First-principles data

| Formula | Symmetry | System | Functional | Remark | Bulk modulus [GPa] |
|---|---|---|---|---|---|
| GaY2Sc2N5 | R-3m, No. 166 | constrained to the Sc2In2GaN5 lattice | HSE06 | - | 258 |
| Ni2PtIrW2 | P4mm, No. 99 | - | r2SCAN | - | 281 |
| Ni3Y2 | Cmce, No. 64 | - | r2SCAN | - | 106 |
| Au3La4Ge | Pmm2, No. 25 | - | r2SCAN | - | 67 |
| YCa2Se3 | P-3m1, No. 164 | constrained to the Ca2YS3 lattice | MACE-MPA-0 (machine-learned potential) | - | 93 |
| V4Ni3 | P6/mmm | - | r2SCAN | - | 225 |
| AuPdSr6Ba4 | Pmmm, No. 47 | - | MACE-MPA-0 (machine-learned potential) | - | 14 |
| Sr2RhCdN | P4/mmm | - | r2SCAN | - | 66 |
| Pd6VNb | P-6m2, No. 187 | - | r2SCAN | - | 199 |
| Cu4CoNb | F-43m, No. 216 | - | MACE-MPA-0 (machine-learned potential) | - | 176 |
| InAuAg2 | P4/mmm, No. 123 | constrained to the Ni2AuIn lattice | PET-OMat-S (machine-learned potential) | - | 312 |
| Co4NbGe3 | I4/mmm, No. 139 | - | r2SCAN | doubtful: it relaxed to a cell whose proportions differ from the given one's by over 8% | 185 |
| 1T-tantalum ditelluride | P-3m1, No. 164 | - | rev-vdW-DF2 | - | 37 |
| CoGe (cobalt monogermanide) | P6_3/mmc, No. 194 | initialized in the P63/mmc phase | PBEsol | - | 176 |
| AlInPSb | P-4m2, No. 115 | - | PET-MAD-S 1.6 (machine-learned potential) | - | 58 |
| Ni2PdPtMn4 | Cmmm, No. 65 | at p = 10 GPa | PBEsol | - | 264 |